First-principles data

Formula; Space group; Case; Theory; Remark; Calculated E_gap [eV]; experimental value
ordered AlP₀.₅As₀.₅; P4̄m2, tetragonal; +2.4% biaxial strain parallel to (001), zero out-of-plane strain; PBE+D3; -; 1.51; -
ordered AlP₀.₂₅As₀.₇₅; R3m, rhombohedral; -1.5% (0001) biaxial strain; PBE0; -; 2.68; -
LiI; Fm-3m; at 3 GPa; HSE06@PBE; -; 5.30; LiI (Fm-3m) at ambient pressure: band gap 5.9 eV
Rb₂CuAsCl₆; P3̄m1, trigonal; -; PBEsol; -; 1.44; -
SnGe₂Se₃; Immm, orthorhombic; -; LDA; -; 0.00; -
wurtzite GaAs; P6₃mc, hexagonal; -; HSE06; -; 1.02; GaAs (F-43m): band gap 1.42 eV (298 K, direct)
Cd3HgSTe3; Pm; +1% biaxial strain in the (100) plane, other dimensions held; PBEsol; -; 0.00; -
Sr₂FePtO₆; P4/mmm, tetragonal; -; HSEsol; -; 0.00; -
ZrWMo₂N₄; P3̄m1, trigonal; -; optB86b-vdW; -; 0.00; -
TiO₂; P3₁21, trigonal; -; RPBE; -; 3.49; TiO2 (phase not stated): band gap 3.2 eV (pure)
HInO2; Pa-3; started as Pa-3; HSE06@PBE; -; 3.49; HInO2 (phase not stated): band gap 3.7 eV
LaBiAl2O6; P4/nbm; -; HSE06@PBE; -; 4.31; -
PbZnSSe; Pmm2; -; PBE; doubtful: the gap is so narrow that the bands may be crossed or inverted; 0.14; -
ordered Sn₀.₅Si₀.₅C; P4̄m2, tetragonal; -; vdW-DF-cx; -; 1.08; -
half-Heusler HfNiSn; F4̄3m, cubic; -; GW (G0W0@PBE); -; 0.96; band gap 0.22 eV (half-Heusler, approximate, undoped)
Mg₂Cd₂Se₃Te; P3m1, trigonal; +1.2% (0001) biaxial strain; PBE0; -; 2.52; -